DFT results

compound, space group, theory, remark, hole conductivity effective mass (directional harmonic mean) [mₑ]
InGa7Te8, P3m1, PBE+D3(BJ), doubtful: the gap is so narrow that the bands may be inverted, 0.110